Calculated properties

According to HSE06+BSE, LiTlZrF6 (No. 149) ((0001)-plane biaxial strain: +3%, cell clamped out of plane) has an exciton binding energy (lowest direct state) of 2.261 eV, an optical gap (lowest bright exciton) of 4.965 eV and a refractive index n at 589 nm with electron-hole interaction of 1.669.
According to PET-OMAD-S+D3(BJ) (machine-learned potential), K4BrCl3 (No. 44) has a volume of 37.0 Å³/atom.
According to DFT-r2SCAN, Zr2NbMoC3 (R3m) has a volume of 13.1 Å³/atom.
At the RPA@r²SCAN level, ZrNbAl4 (P6/mmm) shows an E_form of -0.33 eV atom⁻¹.
According to MS-PBEl, SrFe2S4 (I4/m) (remark: doubtful) has a reciprocal of the direction-averaged inverse hole effective mass of 1.380 m_0.
At the r²SCAN+SOC level, LaAgAuSi2 (No. 22) shows a volume of 19.5 Å³/atom.
At the DFT-PBEsol level, WGe2 (tungsten digermanide) (No. 139) (biaxially strained by +2% in the (001) plane) shows a density of states within about 0.2 eV of the Fermi energy of 0.264 states/eV per atom, an avg. Fermi velocity vF of 4.238 10⁵ m/s, a ΔE vs. the undeformed cell of 15.12 meV atom⁻¹ and a direction-averaged in-plane stress σip (positive for tension) of 7.872 GPa.
According to DFT-HSE06, Sr2ZnSi3 (No. 8) (same cell size and shape as Sr2ZnAl3) has a calculated energy band gap of 0.00 eV.